Simulation summary

[PBEsol on HSE06 geometries] h-BN (P63/mmc, hexagonal), N-on-B antisite defect neighboring a N-on-B antisite defect, at the measured lattice, charge -1, spin 1/2, about C1 symmetry, nucleus: N with 1 N at 1.40 Å and 1 B at 1.41 Å, 2.21 Å from the atom with the most spin (remark: a lower, rearranged state exists): ¹⁴N Fermi contact hyperfine constant = 43.2 MHz, ¹⁴N anisotropic hyperfine constant b (A∥ = a + 2b) = 11.9 MHz, e²Qq/h (¹⁴N) = 4.74 MHz, spin density integrated over the atom's Voronoi cell = 0.220 electrons
[B3LYP-D4/C-PCM] the aqueous oxidation of the Si-Si bond of SiF-Si at a corner of a ten-atom cage cut from silicon and capped with H, as on a (111) face (a cluster model of silicon) by H2SO5, 3 further explicit waters, etchant at 1 mol/L, its parts already together, one-step oxidation (remark: this method missed its lab check): free energy rise between the two structures that determine the ωB97M-V barrier (25 °C) = 106.6 kJ/mol
[r²SCAN+rVV10] initially bare ZrN(100) with 2.4 N per 100 Å² replaced by O, 0.84 nm² supercell (remark: from a provisional projection): average Zr-N back-bond ICOHP before surface modification (bonds that stay intact, surface Zr that receives 1 added O) = -3.51 eV, final-state average ICOHP of the unbroken back bonds to N of surface Zr atoms having 1 added O neighbors = -3.66 eV
[r²SCAN ΔSCF] amorphous In-Ga-Zn oxide (In:Ga:Zn = 2:1:2), O atom (neighbours Zn at 2.01 Å (which has 4 O), In at 2.03 Å (4 O), In at 2.10 Å (5 O)), defect-free, quenched sample 6 (remark: not checked against measurements; a learned potential made the glass): O 1s BE shift vs. mean O BE of the defect-free film = -0.48 eV
[LAK on r²SCAN geometries] amorphous Ga-Zn oxide (Ga:Zn = 5:1), H atom (of a hydroxyl; nearest O at 1.005 and 1.61 Å; its O has Ga at 1.96 Å (which has 5 O), Ga at 1.97 Å (5 O)) at interstitial H (charge +1; as a hydroxyl; nearest metals Ga at 2.3 Å, Ga at 2.4 Å, Ga at 2.5 Å, Ga at 2.6 Å and Ga at 3.4 Å) (remark: such values missed their lab check, which had only other elements; a learned potential made the glass; includes a lasting rearrangement of the glass): ²H quadrupole coupling C_Q (eQV_zz/h) = 0.176 MHz, EFG asymmetry parameter η = 0.20
[r²SCAN-D4/SMD//B3LYP-D4] rupture of the Nb–N linkage of NbO(OH)2-NHNbO(OH)2, a molecular model of the oxidised niobium nitride surface, by the F⁻ anion in aqueous medium, 3 extra explicit H2O, [etchant] = 1 M, incoming ligand coordinates to the metal first (remark: this method missed its lab check; includes the metal's uptake of water; the metal may hold too few waters; forms with a further bridge, which can be much lower, were left out): ΔG of the reactant complex vs. separated reactants (25 °C) = -81.5 kJ/mol, free energy of the Nb–F bond-forming transition state TS1 relative to the isolated reactants at 25 °C = -61.0 kJ/mol, ΔG‡(TS2) with respect to the separated reactants for Nb–N bond scission at 25 °C = -73.9 kJ/mol
[RPBE//r²SCAN+rVV10] β-ZrF4(100) with one added ZrF4 unit, reaction Zr* + 4 F* + SiI4(g) → ZrF3I(g) + SiFI3(g) at the added Zr atom (originally bonded to 6 F), 1.54 nm² supercell (remark: r2SCAN+rVV10 missed its lab check on which materials etch): overall reaction energy per removed atom = -0.33 eV
[a collision-limit estimate on r²SCAN-D4//PBE0-D3(BJ)] gas-phase reaction In(iPr-amd)3 → In(iPr-amd)2 + iPr-amd, iPr-amd: N,N'-diisopropylacetamidinato (remark: not checked against measurements): upper bound on log10(k∞/s⁻¹) at 400 °C = -2.2
[r²SCAN+rVV10] a bilayer of HfSSe (Se-Hf-S from the bottom) on GaSe midway between AbbA BaC and AbbA CbA stacking, sites lettered from the bottom, anions in capitals, strained to a common lattice (remark: not checked against measurements): energy with respect to the AbbA BaC stacking configuration = 8.70 meV per unit cell, interlayer spacing d (between the facing atomic planes) = 3.352 angstrom, electrostatic potential difference (vacuum above minus vacuum below) = 20.8 mV
[HSE06 ΔSCF] HfO2-on-SiO2 dielectric stack on the (110) surface of silicon, Si atom (bonded to 3 O at 1.63 to 1.71 Å; 1.5 Å from the defect's centre; 1.1 Å into the amorphous SiO2 from the SiO2/HfO2 interface nearest the channel's upper face) at an O vacancy (charge 0; 0.6 Å into the amorphous SiO2 from the SiO2/HfO2 interface nearest the channel's upper face) in a stack (remark: atoms' shifts narrowly missed their lab check; one small model of the interface; the frozen core made Si's shifts 12% too large in test molecules): ΔE_B(Si 2p) relative to the same atom in the defect-free system = -1.51 eV
[ωB97X-D3(BJ)] post-reaction complex of the gas-phase protolysis ScHCl2 + H2 → ScH2Cl + HCl, total electron spin 0: H–Cl separation for the bond created by the reaction = 1.30 angstrom, Mayer bond order of the new H–Cl bond made by the reaction = 0.89
[RPBE] •O=Hf2 center near the interface of a-HfO2 with single-layer WS2, 1.2 Å into the amorphous HfO2 from interface 1, total charge 0, reaction: O-H + H′2 → O-H′ + HH′ (remark: one path at one site in one model; not checked against measurements): energy of the reaction's starting structure, taking the isolated uncharged passivated site plus H2 in vacuum as zero = 0.65 eV, E_TS − [E(neutral passivated site) + E(H2, gas)] = 1.95 eV, product-state energy referenced to the isolated neutral passivated defect and gaseous H2 = 0.65 eV